Q: What does RPBE//rev-vdW-DF2 give for RuCl2(CO)3 on Zn-precovered Ru(0001) (15.7 Zn/nm²) (periodic surface cell of 1.02 square nanometres) (remark: the same calculation in rev-vdW-DF2 missed its lab check on clean surfaces; it may split as it lands; an adsorbed state may be short-lived)?
A: The adsorption energy penalty vs. the clean surface (positive = weaker binding) is 1.96 eV.

Task: estimate the r2SCAN+rVV10//rev-vdW-DF2 result for H2O adsorbed on Mo(110) with a precoverage of 4.5 N(CH3)2 nm⁻² (periodic surface cell of 1.12 square nanometres) (remark: the same calculation in rev-vdW-DF2 missed its lab check on clean surfaces; it binds differently on the clean surface).
Answer: adsorption energy penalty vs. the clean surface (positive = weaker binding) 0.45 eV

Task: estimate the r2SCAN+rVV10//rev-vdW-DF2 result for CH2CH2I adsorbed on the Ir(111) surface with 3.1 preadsorbed acetylacetonate ligands per nm² (1.61 nm² cell, acac: acetylacetonate) (remark: the same calculation in rev-vdW-DF2 missed its lab check on clean surfaces; the layer rearranges into a higher form than its reference, and a lower one may exist; an adsorbed state may be short-lived; the layer has a lower arrangement that the search missed; the search may have missed a lower arrangement of the layer; the clean surface's cell may differ in width).
Answer: adsorption energy penalty vs. the clean surface (positive = weaker binding) 0.77 eV